When the S_O–V_O center in baddeleyite-type hafnium dioxide (charge -1, spin 1/2, on the O site with 3 Hf at a mean 2.08 Å and the O site with 3 Hf at a mean 2.08 Å, about C1 symmetry, nucleus: Hf with 6 O at 2.04 to 2.31 Å and 1 S at 2.40 Å, 4.46 Å from the atom with the most spin) is calculated with PBEsol on HSE06 geometries (remark: this charge is never the stable one), the Voronoi spin population of the atom is 0.019 electrons.
When Mn_Si in zinc-blende SiGe (an ordered alloy, charge -2, spin 5/2, about Td symmetry, nucleus: Si with 4 Ge at 2.37 to 2.41 Å, 3.94 Å from the atom with the most spin, mean of 12 alike) is calculated with DD-PBE0 on HSE06 geometries, the Voronoi spin population of the atom is 0.019 electrons.
We ran DFT-HSE06 on the Al_Zr–V_O center in HfZrO₄ (hafnium zirconate) (Pc) (polar orthorhombic phase, Hf and Zr in alternate (001) planes, charge 0, spin 1/2, on the O site with 2 Hf and 2 Zr at a mean 2.19 Å, about C1 symmetry, nucleus: Zr with 6 O at 2.04 to 2.24 Å, with the most spin) and found that its Voronoi spin population of the atom is 0.350 electrons, its Ns↑ − Ns↓ in the atom's PAW sphere is 0.031 electrons, its PAW-sphere p spin population of the atom is 0.006 electrons, its d contribution to the site's PAW-sphere spin magnetisation is 0.165 electrons and its atomic f spin population ρf (PAW sphere) is 0.001 electrons.
When the Al_Si–Y_Hf center in HfSiO₄ (hafnium(IV) silicate) (I4₁/amd) (charge -1, spin 1/2, about Cs symmetry, nucleus: Y with 8 O at 2.17 to 2.40 Å, part of the defect, 2.28 Å from the atom with the most spin) is calculated with DFT-HSE06, the Voronoi spin population of the atom is -0.004 electrons, the Ns↑ − Ns↓ in the atom's PAW sphere is -0.001 electrons, the PAW-sphere p spin population of the atom is -0.004 electrons and the d contribution to the site's PAW-sphere spin magnetisation is -0.006 electrons.
We ran PBEsol on HSE06 geometries on Pt_Ti in rutile (titanium(IV) oxide) (charge -1, spin 1/2, about D2h symmetry, nucleus: Ti with 6 O at 1.88 to 1.99 Å, 3.58 Å from the atom with the most spin, mean of 4 alike) and found that its Voronoi spin population of the atom is 0.093 electrons.
When Mo_Zr in monoclinic zirconium oxide (P2₁/c) (charge 0, spin 1, about C1 symmetry, nucleus: Zr with 7 O at 2.05 to 2.28 Å, 3.43 Å from the atom with the most spin) is calculated with r²SCAN on HSE06 geometries, the Voronoi spin population of the atom is 0.007 electrons.
We ran PBEsol on HSE06 geometries on Cu on La's site in hexagonal La2O3 (P-3m1) (charge -1, spin 1/2, about Cs symmetry, nucleus: La with 7 O at 2.36 to 2.82 Å, 4.03 Å from the atom with the most spin, mean of 2 alike) and found that its Voronoi spin population of the atom is 0.005 electrons.
We ran PBEsol on HSE06 geometries on the Bi_Si–Zn_Si center in diamond cubic elemental silicon (Fd3̄m) (charge 0, spin 1/2, about Cs symmetry, nucleus: Bi with 3 Si at 2.61 to 2.63 Å and 1 Zn at 2.66 Å, part of the defect, 3.82 Å from the atom with the most spin) (remark: probably depends on the cell's size) and found that its Voronoi spin population of the atom is 0.010 electrons.
When the B_C–Mg_Si center in 4H-carborundum (4H polytype, charge 0, spin 1/2, on the hexagonal site of Si and the quasi-cubic site of C, about C1 symmetry, nucleus: Si with 4 C at 1.86 to 1.88 Å, 1.86 Å from the atom with the most spin) is calculated with r²SCAN on HSE06 geometries (remark: this charge is never the stable one), the Voronoi spin population of the atom is 0.000 electrons.
When Ca on Sn's site in rutile SnO2 (P42/mnm) (charge -1, spin 1/2, about Cs symmetry, nucleus: Sn with 6 O at 1.96 to 2.14 Å, 2.14 Å from the atom with the most spin) is calculated with PBEsol on HSE06 geometries, the Voronoi spin population of the atom is -0.005 electrons.
When the Bi_Ge–P_Ge center in α-germanium (at the measured lattice, charge +1, spin 1/2, about Cs symmetry, nucleus: Ge with 4 Ge at 2.43 to 2.44 Å, 3.76 Å from the atom with the most spin, mean of 2 alike) is calculated with r²SCAN on HSE06 geometries (remark: this charge is never the stable one), the Voronoi spin population of the atom is 0.011 electrons.
When the Sc_Al–V_N center in wurtzite aluminium nitride (P6₃mc) (charge -2, spin 1/2, about C1 symmetry, nucleus: N with 4 Al at 1.86 to 1.97 Å, 3.53 Å from the atom with the most spin) is calculated with r²SCAN on HSE06 geometries, the Voronoi spin population of the atom is 0.061 electrons.
We ran r²SCAN on HSE06 geometries on the Li_Zn–Zn_Ga center in InGaZnO₄ (indium gallium zinc oxide) (P2/m) (Ga and Zn ordered in rows, charge +1, spin 3/2, about C1 symmetry, nucleus: Zn with 5 O at 1.94 to 2.20 Å, part of the defect, 5.18 Å from the atom with the most spin) and found that its Voronoi spin population of the atom is 0.016 electrons.
We ran r²SCAN on HSE06 geometries on the Y_Al–Zr_Al center in alpha-aluminium oxide (charge -1, spin 1, about C1 symmetry, nucleus: Y with 6 O at 2.10 to 2.30 Å, part of the defect, 2.7 Å from the atom with the most spin) and found that its Voronoi spin population of the atom is 0.329 electrons.
We ran DD-PBE0 on HSE06 geometries on the B_Ga–Mn_Ga center in wurtzite gallium mononitride (charge +2, spin 1, about Cs symmetry, nucleus: Mn with 4 N at 1.69 to 1.85 Å, part of the defect and with the most spin) and found that its Voronoi spin population of the atom is 2.027 electrons.
When W_Ga in β-gallia (C2/m) (charge +1, spin 1, on the Ga site with 6 O at a mean 2.00 Å, about C1 symmetry, nucleus: W with 6 O at 1.95 to 2.11 Å, part of the defect and with the most spin) is calculated with PBEsol on HSE06 geometries, the Voronoi spin population of the atom is 1.403 electrons.